First-principles data

With DFT (LDA), we obtain for wurtzite AlN containing 50 at.% chromium relative to total cations (stress-free, one quasi-random Al24Cr24N48 cell, uniform polarization reversal through the layered hexagonal structure) (remark: not checked against measurements; a structure wasn't relaxed in its final electronic state; an electronic state is unsure; a structure has almost no gap, so the k-mesh may be too coarse) an energy of the switched state referenced to the as-built state, dopants staying on the same sites of -10.4 meV per formula unit.